Simulation summary

Calculations on the (110) surface of Heusler NbNi2Sn (10.8 Å thick) with DFT (LDA) yield a calculated E_g of 0.00 eV. In experiments on bulk NbNi2Sn (Heusler, Fm-3m), the band gap is 0 eV (a metal, no gap).

Calculations on a substitutional Ba impurity at the Cs site (Ba_Cs) in Cs2Li2HfSe4 (#21) (on 1 of 8 sublattice sites) with r²SCAN+D3(BJ) yield a M_tot per cell of 1 Bohr magnetons and a maximum atom-resolved spin moment of 0.182 Bohr magnetons.

With DFT-PBEsol, we obtain for a neutral Zn-on-Ag antisite in MgAgZn2 (I-4m2) (32-atom cell) a N(E) within ~0.4 eV of E_F of 0.291 states/eV per atom.

With PET-OMat-S+D3(BJ) (machine-learned potential), we obtain for Ti2Pt2InSb (#122) an enthalpy of formation of -0.73 eV per atom.

Calculations on a neutral H interstitial in Fr2LuAgBr6 (Fm-3m) (30-atom cell) with r²SCAN+D3(BJ)-ATM yield a M_tot per cell of 1 Bohr magnetons and a maximum atom-resolved spin moment of 0.801 Bohr magnetons.

With DFT-PBEsol, we obtain for a neutral Cr-site vacancy (V_Cr) in KGaCr2O8 (#12) (36 atoms/cell) a M_tot per cell of 2 Bohr magnetons and a maximum atom-resolved spin moment of 0.825 Bohr magnetons.

Calculations on a neutral Ti-site vacancy (v_Ti) (site 2 of 2) in Hf3Ti2VN6 (#156) (48 atoms/cell) with TM (remark: doubtful: the cells may differ in a second way, such as a distortion that only some of them made, so their differences needn't come from the stated change) yield a N(E) within ~0.4 eV of E_F of 0.375 states/eV per atom.

Calculations on NaMg2AlS4 (#121) with DFT-PBEsol yield an enthalpy of formation of -1.31 eV per atom.

Calculations on VMoSiGe3 (#8) with DFT-PBEsol yield an atomic volume of 14.1 A^3/atom.

Calculations on a neutral P-on-Al antisite (site 3 of 3) in InAl3P2As2 (P1) (32-atom cell, from the pure elements) with DFT-PBEsol yield an E_form of 2.70 eV.

Calculations on Ba2TiSnO6 (#123) with SevenNet-l3i5+D3(BJ) (machine-learned potential) yield a Hill-averaged shear modulus G_H of 99.22 GPa, a Young's modulus E in the Hill approximation of 245.5 GPa, a c11 of 296.5 GPa, a c12 of 85.59 GPa, a c13 of 90.74 GPa and a c33 of 274.6 GPa.

With HSE06+D3(BJ), we obtain for P substituting for S (site 1 of 3) in TiPt4S3Se7 (P3m1) (1 in 9) a N(E) within ~0.4 eV of E_F of 0.131 states/eV per atom.

With DFT-r2SCAN, we obtain for PtIn4Ga (#123) a N(E) within ~0.4 eV of E_F of 0.318 states/eV per atom, a Hill-averaged shear modulus G_H of 23.01 GPa, a Young's modulus E in the Hill approximation of 62.14 GPa, a c11 of 99.67 GPa, a c12 of 63.42 GPa and a c13 of 52.50 GPa.

With MACE-MPA-0+D3(BJ) (machine-learned potential), we obtain for the (001) surface of SmOF (Pnma) (10.2 Å film) an E_surf of 1.20 J/m2.

Calculations on a freestanding sheet of In2Sb4Te9 (#8) (1-layer slab) with rev-vdW-DF2 yield an enthalpy of formation of -0.09 eV per atom.

Calculations on Ti4Nb2Mo (#2) with DFT-PBEsol yield a lowest zone-center optical phonon frequency (negative if imaginary) of 92.82 cm-1.

Calculations on a neutral O-site vacancy (V_O) (site 1 of 2) in MgIn2GeO6 (#146) (40-atom supercell, referenced to the pure elements) with DFT-PBEsol yield an E_form of 4.33 eV.

Calculations on the (101) surface of Rh4Ni (I4/m) (9.4 Å film) with HSEsol yield an E_vac − E_F of 4.64 eV.

Calculations on the (11-20) surface of RbScS2 (R-3m) (9.5 Å film) with DFT (LDA) yield an E_surf of 0.69 J/m2.

Calculations on the (001) surface of ullmannite-type IrSbSe (9.3 Å thick) with DFT-HSE06 yield a mean NN distance of 2.484 angstrom, a vertical distance between the film's topmost and bottommost nuclei of 7.742 angstrom and a minimum atomic pair distance r_min of 2.368 angstrom.

Calculations on a substitutional Ga impurity at the Si site (Ga_Si) (4-fold site) in Ce2Si7 (#65) (on 1 of 28 sublattice sites) with PET-OMat-S (machine-learned potential) yield a ΔE_sub of 0.20 eV.

Calculations on the (100) surface of Ag2Al (#15) (3.5 Å thick) with DFT-HSE06 yield a calculated E_g of 0.00 eV.

With DFT-HSE06, we obtain for the (010) surface of Rb2CdZn2S4 (#12) (7.7 Å thick) an ionization potential (IP) of 5.44 eV.

Calculations on a neutral Yb antisite on the Cd site (Yb_Cd) in YbCu4Cd (#216) (24-atom supercell, referenced to the pure elements) with DFT-HSE06 (remark: doubtful: it includes the strain energy of another functional's geometry) yield an E_form of 0.81 eV.